Al2Y (Fd-3m, #227) (at stoichiometry) was studied in PBEsol + transition-state theory with r²SCAN vibrations (remark: the same calculation in r2SCAN missed its lab check on diffusion in compounds; a lower path may exist), where its activation energy for net-transport (not tracer) diffusion of Al at 300 °C equals 2.47 eV, its base-10 logarithm of the net-transport diffusion coefficient of aluminum, as distinct from its tracer value, in cm²/s at 100 °C equals -34.3, its base-10 logarithm of the net-transport diffusion coefficient of aluminum, as distinct from its tracer value, in cm²/s at 300 °C equals -22.6 and its base-10 logarithm of the net-transport diffusion coefficient of aluminum, as distinct from its tracer value, in cm²/s at 400 °C equals -19.4.